{"compound": "ilmenite-type LiNbO3", "system": "(11-20) surface, 7.8 Å film", "method": "DFT (PBEsol)", "mean distance to the nearest neighbour [Å]": 1.890, "distance between the film's outermost nuclei [Å]": 8.205, "shortest distance between two atoms [Å]": 1.778}
{"compound": "NdLaTe6", "system": "neutral Te monovacancy (next to 2 Nd and 4 Te) in a sheet, 32-atom cell", "method": "DFT (PBEsol)", "height between the outermost atoms [Å]": 9.303, "mean outward shift of the defect site's first shell of neighbours [Å]": 0.038, "largest shift of a host atom [Å]": 0.077}
{"compound": "CdZn5S3Se3", "space_group": "P3m1", "system": "substitutional P impurity at the S site (site 2 of 3), 1 in 9", "method": "DFT (r2SCAN)", "remark": "doubtful: the moment doesn't fit the electron count, so bands are partly filled on this k-mesh", "net spin moment of the cell [μB]": 0.557, "largest spin moment on one atom [μB]": 0.078}
{"compound": "SnSe2", "space_group": "Fd-3m", "system": "(001) surface, 11.1 Å film", "method": "HSE06@PBE", "ionization potential [eV]": 6.17}
{"compound": "GeSi4C", "space_group": "P3m1", "system": "neutral Si monovacancy (site 4 of 4), 24-atom cell", "method": "DFT (PBE)", "remark": "doubtful", "density of states within about 0.4 eV of the Fermi level [states/eV per atom]": 0.216}
{"compound": "B2 RuSi", "system": "neutral H at an interstitial site, 32-atom cell", "method": "DFT (r2SCAN)", "density of states within about 0.4 eV of the Fermi level [states/eV per atom]": 0.173}
{"compound": "WMo3Te7S", "space_group": "Pm", "method": "PBE+D3(BJ)", "formation energy [eV per atom]": -0.25}
{"compound": "Al4AsSb3", "space_group": "Cm", "method": "DFT-LDA", "hole mass (harmonic mean over directions) [m_e]": 0.185}
{"compound": "Bi2Sb2S3Te3", "space_group": "Cm", "system": "two-dimensional crystal, 1 layer", "method": "PBE+D3(BJ)", "electron affinity [eV]": 4.67}
{"compound": "HfZr2N3", "space_group": "I4/mmm", "system": "(110) surface, 6.8 Å film", "method": "PET-MAD-S 1.6 (machine-learned potential)", "surface energy [J/m²]": 1.45}
{"compound": "CoAgAl2", "space_group": "P4/mmm", "system": "(110) surface, 6.1 Å film", "method": "vdW-DF-C09", "remark": "doubtful: it includes the strain energy of another functional's geometry", "surface energy [J/m²]": 1.88}
{"compound": "Rh3Al", "space_group": "P63/mmc", "system": "substitutional Cd impurity at the Al site, 1 in 6", "method": "rSCAN", "remark": "doubtful: it includes the strain energy of another functional's geometry", "substitution energy [eV]": 2.35}
{"compound": "LaRu2Al2B", "space_group": "P4/mmm", "method": "DFT (PBEsol)", "density of states within about 0.4 eV of the Fermi level [states/eV per atom]": 0.420}
{"compound": "TaWSe2Te2", "space_group": "P3m1", "system": "substitutional S impurity at the Te site (next to 3 Ta), 1 in 8", "method": "r2SCAN+D3(BJ)", "remark": "doubtful", "density of states within about 0.4 eV of the Fermi level [states/eV per atom]": 0.334}
{"compound": "AgBiS2", "space_group": "R-3m", "system": "(11-20) surface, 4.0 Å film", "method": "DFT (PBE)", "electron affinity [eV]": 3.35}
{"compound": "ZrTiSi4", "space_group": "P21/m", "method": "r2SCAN+rVV10", "density of states within about 0.4 eV of the Fermi level [states/eV per atom]": 0.256}
{"compound": "Cd2Zn5STe6", "space_group": "R3m", "method": "DFT (PBE)", "formation energy [eV per atom]": -0.45}
{"compound": "MnFe3Co2Ni10", "space_group": "P4mm", "system": "middle pair", "method": "DFT (PBEsol)", "density of states within about 0.4 eV of the Fermi level [states/eV per atom]": 0.917, "spin polarisation near the Fermi level [%]": -30.70, "net spin moment of the cell [μB]": 20.24, "largest spin moment on one atom [μB]": 2.826}
{"compound": "CoNi2Al3", "space_group": "P-3m1", "system": "substitutional Cu impurity at the Co site, 1 in 6", "method": "DFT (PBEsol)", "substitution energy [eV]": 0.49}
{"compound": "AgMg2GaSe4", "space_group": "Pmn21", "method": "DFT (PBEsol)", "formation energy [eV per atom]": -0.81}
{"compound": "TaMoSe4", "space_group": "Pmmn", "system": "two-dimensional crystal, 2 layers", "method": "r2SCAN+rVV10", "density of states within about 0.2 eV of the Fermi level [states/eV per atom]": 0.531}
{"compound": "Ti2HfCN2", "space_group": "Immm", "method": "DFT (r2SCAN)", "density of states within about 0.2 eV of the Fermi level [states/eV per atom]": 0.321}
{"compound": "Mg3FeSi2O8", "space_group": "Pmc21", "method": "SevenNet-0 (machine-learned potential)", "volume [Å³ per atom]": 10.9}
{"compound": "In2Ga2PAs3", "space_group": "Cm", "system": "(010) surface, 10.3 Å film", "method": "PW91", "ionization potential [eV]": 4.92}
{"compound": "rock-salt NiO", "method": "revTPSS", "net magnetic moment [μB per atom]": 0.99}
{"compound": "PtGe2", "space_group": "Pnnm", "method": "PET-OMAD-S (machine-learned potential)", "formation energy [eV per atom]": -0.39}
{"compound": "Sn3Ge5", "space_group": "R3", "method": "DFT (r2SCAN)", "lattice constant a [Å]": 10.35, "lattice constant c [Å]": 6.467, "density [g/cm³]": 5.977, "mean distance to the nearest neighbour [Å]": 2.569, "mean distance from Ge to its 4 nearest neighbours [Å]": 2.604}
{"compound": "alpha-quartz GeO2", "space_group": "P3221", "method": "RPBE", "remark": "doubtful", "hole mass (harmonic mean over directions) [m_e]": 4.904}
{"compound": "stannite Cu2CdGeSe4", "space_group": "I-42m", "system": "(100) surface, 14.3 Å film", "method": "PET-MAD-S 1.6 (machine-learned potential)", "surface energy [J/m²]": 0.71}
{"compound": "Hf3Ru3BiAs2", "space_group": "P3", "method": "DFT (PBEsol)", "density of states within about 0.4 eV of the Fermi level [states/eV per atom]": 0.511}
{"compound": "SnSiO4", "space_group": "Pmn21", "system": "(100) surface, 5.9 Å film", "method": "PET-OMAD-S+D3(BJ) (machine-learned potential)", "surface energy [J/m²]": 1.36}
{"compound": "marcasite-type FeSe2", "space_group": "Pnnm", "system": "(100) surface, 11.8 Å film", "method": "SCAN", "remark": "doubtful: it includes the strain energy of another functional's geometry", "surface energy [J/m²]": 1.79}